{"compound": "Zr2CuGa2", "space_group": "C2/m", "method": "r2SCAN", "ρλ along the worst axis [×10⁻¹⁶ Ω m²]": 25.4}
{"compound": "orthorhombic EuYPd2", "space_group": "Amm2, orthorhombic", "method": "r2SCAN", "ρλ along the worst axis [×10⁻¹⁶ Ω m²]": 21.9}
{"compound": "Fe2IrPd2Pt2", "space_group": "C2/m", "method": "r2SCAN", "ρλ along the worst axis [×10⁻¹⁶ Ω m²]": 15.9, "transport spin polarisation [%]": 39}
{"compound": "monoclinic Zr3NiPd3As4", "space_group": "Pm, monoclinic", "method": "r2SCAN", "ρλ along the worst axis [×10⁻¹⁶ Ω m²]": 221}
{"compound": "tetragonal Ti2Ni2Cu2InAl", "space_group": "P-4m2, tetragonal", "method": "r2SCAN", "ρλ along the worst axis [×10⁻¹⁶ Ω m²]": 18.6}
{"compound": "monoclinic Ta2V4Si3C3", "space_group": "C2/c, monoclinic", "method": "r2SCAN", "ρλ along the worst axis [×10⁻¹⁶ Ω m²]": 23.8}
{"compound": "LaPtGa2Si", "space_group": "I4mm", "method": "r2SCAN", "ρλ along the worst axis [×10⁻¹⁶ Ω m²]": 21.0}
{"compound": "monoclinic Th6Sb3AsP2", "space_group": "C2/m, monoclinic", "method": "r²SCAN+rVV10", "ρλ along the worst axis [×10⁻¹⁶ Ω m²]": 97.3}
{"compound": "orthorhombic Mg6Ag2Al", "space_group": "Immm, orthorhombic", "method": "r2SCAN", "ρλ along the worst axis [×10⁻¹⁶ Ω m²]": 19.2}
{"compound": "orthorhombic TbRuSi", "space_group": "Pnma, orthorhombic", "method": "r2SCAN", "ρλ along the worst axis [×10⁻¹⁶ Ω m²]": 30.2}
{"compound": "tetragonal Hf2TiNi9", "space_group": "P4/mmm, tetragonal", "method": "r2SCAN", "ρλ along the worst axis [×10⁻¹⁶ Ω m²]": 72.7}
{"compound": "Mg14ZnSi", "space_group": "P-6m2", "method": "r2SCAN", "ρλ along the worst axis [×10⁻¹⁶ Ω m²]": 16.2}
{"compound": "orthorhombic Zr4PtN2", "space_group": "Cmcm, orthorhombic", "method": "r2SCAN", "ρλ along the worst axis [×10⁻¹⁶ Ω m²]": 29.1}
{"compound": "In14GaBi", "space_group": "P4/mmm", "method": "r2SCAN", "ρλ along the worst axis [×10⁻¹⁶ Ω m²]": 11.5}
{"compound": "orthorhombic FeTaSe3", "space_group": "Cmc2_1, orthorhombic", "method": "r²SCAN+rVV10", "ρλ along the worst axis [×10⁻¹⁶ Ω m²]": 590}
{"compound": "Ti2Ru5GeB2", "space_group": "P4/mbm", "method": "r2SCAN", "ρλ along the worst axis [×10⁻¹⁶ Ω m²]": 33.3}